DFT results

Q: What does B3LYP-D4/C-PCM with no outer waters give for [Mn(C₆H₆O₇)(H₂O)₃] dissolved in water (octahedral, sextet, ligand bound by 1 alcohol OH and 2 carboxyl O, protonated at carboxyl O and coordinated alcohol O; ligand, in any protonation state: citrate)?
A: The min. Mn–O bond length (ligand carboxyl O) is 2.099 Å, the longest bond distance between Mn and a carboxyl O of the ligand is 2.175 Å, the bond length between manganese and the ligand's alcohol OH is 2.287 Å, the min. Mn–water bond length is 2.207 Å and the Mn–H2O bond length (max) is 2.220 Å.